oxygen interstitial (O_i) in the vicinity of the monolayer MoS2/a-HfO2 interface, 5.5 Å into the amorphous HfO2 from interface 1, bonded to 1 Hf + 1 O at charge +1, bonded to 3 Hf at charge -2, Fermi level at the VBM of monolayer MoS2, against O2 molecules; HISS (remark: one site in one model; not checked against measurements); formation energy of the defect with charge q = +1: 1.17 eV; formation energy of the defect with charge q = 0: 1.09 eV
SiHI2 on the Si-terminated (110) surface of Mo3Si precovered with 5.9 O/nm², 1.35 nm² of surface per periodic cell; optB88-vdW//rev-vdW-DF2 (remark: the same calculation in rev-vdW-DF2 missed its lab check on clean surfaces; the layer rearranges into a higher form than its reference, and a lower one may exist); formation energy E_f with respect to gaseous HI, SiH4 and H2: -3.02 eV
H interstitial near the SiO2/4H-SiC(1-100) interface, d = 5.6 Å into a-SiO2 (interface 2), coordination 1 O for charge +1 and 1 O for charge -1, Fermi level at the 4H-SiC valence-band maximum, μ from H2 molecules; HISS (remark: one site in one model; the H stays a proton, with its electrons on the stack's own atoms; not checked against measurements); formation energy of the defect with charge q = 0: 2.27 eV
HCO(ads) on Rh(211) with an initial acetylacetonate coverage of 1.7 per nm², 1.78 nm² cell, acac: acetylacetonate; r2SCAN+rVV10//rev-vdW-DF2 (remark: the same calculation in rev-vdW-DF2 missed its lab check on clean surfaces; the slab's lower magnetic state isn't used); formation energy E_f with respect to gaseous CH4, H2O and H2: 1.09 eV
Ir(CH3C(O)CHC(CH2)O)(acac)2 adsorbed on Ir(100), acac: acetylacetonate; r2SCAN+rVV10//rev-vdW-DF2 (remark: the same calculation in rev-vdW-DF2 missed its lab check); E_f (vs. Ir(s), CH4(g), H2O(g), H2(g)): 14.13 eV
Rh(CO)* on Al/Rh-terminated RhAl(110) precovered with 4.9 AlCl/nm², 1.01 nm² of surface per periodic cell; optB88-vdW//rev-vdW-DF2 (remark: the same calculation in rev-vdW-DF2 missed its lab check on clean surfaces); E_f (vs. Rh(s), CH4(g), H2O(g), H2(g)): -0.19 eV; ΔΔE_ads vs. clean surface (positive = weaker binding): -1.76 eV
O_i near the interfaces of the HfO2/SiO2/Si(110) stack, 0.4 Å into the Si from interface 1, the upper (110) face of Si against SiO2, bonded to 2 Si at charge 0, Fermi level at the VBM of Si, against O2 molecules; HSE06 (remark: one site in one model; not checked against measurements); formation energy of the defect with charge q = 0: -3.66 eV
interstitial O near the interface of SiO2 on the polar faces of Al0.25Ga0.75N, 5.1 Å into the Al0.25Ga0.75N from interface 2, the N face, (000-1), of Al0.25Ga0.75N against SiO2, bonded to 2 Al + 2 Ga at charge +2, bonded to 3 Al at charge -2, Fermi level at the VBM of Al0.25Ga0.75N, against O2 molecules; r²SCAN (remark: one site in one model; not converged with the cell's size; not checked against measurements); formation energy of the defect with charge q = -2: 4.88 eV